Compound & Space group & Case & Theory & Remark & Result \\
\hline
Sc2TiB6 & P-31m & Zr substituting for Sc, 1 in 12 & MS0 & - & DOS within ~0.4 eV of E_F 0.244 states/eV per atom \\
Nd2Ni2Al & Immm, no. 71 & - & PBEsol & - & DOS within ~0.2 eV of E_F 2.806 states/eV per atom; spin polarisation in the vicinity of the Fermi level 72.51 %; largest on-site spin moment 3.228 Bohr magnetons \\
Ti2GaC & R3m, no. 160 & (11-20) slab, t_film = 9.1 Å & SOGGA & doubtful: it includes the strain energy of another functional's geometry & surface energy γ 2.6 J/m^2 \\
Ti5RhPd4 & P4/mmm, no. 123 & (110) slab, t_film = 8.0 Å & r²SCAN+D3(BJ) & - & work function Φ 4.2 eV \\
SrPd & P21/m, no. 11 & - & r2SCAN & - & calculated VBM–CBM gap 0.0 eV \\
Pt5ZnAl2 & Cmmm, no. 65 & neutral Al antisite on the Zn site, 32-site supercell & HSE03 & - & DOS within ~0.4 eV of E_F 0.152 states/eV per atom \\
Cr5B2P & Fmmm & Sb substituting for Cr (9-fold site), 1 in 20 & PET-OMat-S (machine-learned potential) & - & substitution energy E_sub 5.1 eV \\
CdZn3Se3Te & R3m, no. 160 & neutral Zn antisite on the Te site, 32-site supercell & LC-ωPBE & - & calculated E_LUMO − E_HOMO 5.170 eV; net spin magnetisation per cell 2 Bohr magnetons; largest on-site spin moment 0.258 Bohr magnetons \\
CuFe2S3 & Pnma, no. 62 & (010) slab, t_film = 9.6 Å & r2SCAN & - & work function Φ 5.3 eV \\
Tl2ZrBr6 & R-3, no. 148 & 2D form, layer count 1 & HISS+SOC & - & calculated VBM–CBM gap 4.0 eV \\
InGa4Al3N8 & Cm, no. 8 & neutral Al-site vacancy (site 2 of 3), 32-site supercell & r²SCAN+rVV10 & - & calculated E_LUMO − E_HOMO 0.382 eV \\
MgNb2Ir2 & P4/mbm, no. 127 & Nb-site W, site fraction 1/12 & HSE06 & - & DOS within ~0.4 eV of E_F 0.466 states/eV per atom \\
La2Au & Pnma, no. 62 & (001) slab, t_film = 4.7 Å & HSE03 & - & DOS within ~0.2 eV of E_F 1.460 states/eV per atom \\
FeB & Cmcm, no. 63 & Fe-site Rh, site fraction 1/12 & PBEsol & - & DOS within ~0.4 eV of E_F 0.776 states/eV per atom; spin polarisation in the vicinity of the Fermi level -51.89 %; net spin magnetisation per cell 12.16 Bohr magnetons; largest on-site spin moment 1.355 Bohr magnetons \\
HfZr3S8 & R-3m, no. 166 & 2D form, layer count 1 & LDA & - & enthalpy of formation -1.7 eV atom⁻¹ \\
TiRuO3 & R-3, no. 148 & neutral Ti-site vacancy, 40-site supercell & HSE06 & - & calculated largest eigenvalue gap in the neighborhood of the Fermi level 0.476 eV; calculated E_LUMO − E_HOMO 0.476 eV; net spin magnetisation per cell 4 Bohr magnetons; largest on-site spin moment 0.792 Bohr magnetons \\
BaIr & R-3m & - & PET-OMat-S (machine-learned potential) & - & enthalpy of formation -0.2 eV atom⁻¹ \\
AuIn8 & I4/mmm, no. 139 & (100) slab, t_film = 19.6 Å & r2SCAN & - & average nearest-neighbor distance ⟨d_NN⟩ 3.033 Å; slab thickness d between the centres of the outermost atoms 17.98 Å; shortest interatomic distance 2.922 Å \\
TaAu5 & P4/mmm, no. 123 & - & PET-OMAD-S (machine-learned potential) & - & bulk modulus 169 GPa \\
Ga3P2As & P63mc, no. 186 & - & r2SCAN & - & calculated largest eigenvalue gap in the neighborhood of the Fermi level 1.367 eV; calculated E_LUMO − E_HOMO 1.367 eV \\
In3Al5P6As2 & Pm, no. 6 & In-site Pb (site 2 of 3), site fraction 1/6 & HSE06 & - & calculated largest eigenvalue gap in the neighborhood of the Fermi level 0.676 eV; calculated E_LUMO − E_HOMO 0.000 eV \\
Hg3Zn2Te5 & Imm2, no. 44 & (100) slab, t_film = 8.9 Å & MS-B86bl & - & EA 3.9 eV \\
CaMgW2O8 & I-4 & - & HSE06 & doubtful: the cell and its end members may not have kept one structure & enthalpy of mixing ΔH_mix from the I41/a end members CaWO4 and MgWO4 21.99 meV per atom \\
NaAuO2 & Cmcm & - & DD-RSH-CAM & - & calculated largest eigenvalue gap in the neighborhood of the Fermi level 4.503 eV; calculated E_LUMO − E_HOMO 4.503 eV \\
Rh3Ni2 & I4/mmm & - & r2SCAN & - & unit-cell edge length a 2.656 Å; c 17.70 Å \\
VCu2 & P6/mmm, no. 191 & (10-10) slab, t_film = 17.9 Å & WC & - & DOS within ~0.2 eV of E_F 0.743 states/eV per atom \\
Mg2CdZn2O5 & I-4m2 & Li substituting for Cd, 1 in 5 & HSE12 & doubtful & net spin magnetisation per cell 1 Bohr magnetons \\
lithium azide (LiN3) & C2/m, no. 12 & (010) slab, t_film = 9.9 Å & HISS & - & calculated smallest direct gap 5.797 eV \\
In2AlPAs2 & P-3m1, no. 164 & neutral In antisite on the Al site, 24-site supercell & r2SCAN & - & average outward breathing displacement of the defect's nearest neighbours 0.118 Å; greatest distance moved by any host atom 0.118 Å \\
FePt2Ga & I4/mmm, no. 139 & (100) slab, t_film = 5.8 Å & HSE06 & - & DOS within ~0.2 eV of E_F 0.357 states/eV per atom \\
CaMg2AsSb & P3m1, no. 156 & (11-20) slab, t_film = 13.5 Å & r²SCAN+rVV10 & - & calculated VBM–CBM gap 1.5 eV \\
YPdAs2 & P4/nmm, no. 129 & (101) slab, t_film = 11.1 Å & r²SCAN+D3(BJ) & - & DOS within ~0.2 eV of E_F 0.532 states/eV per atom \\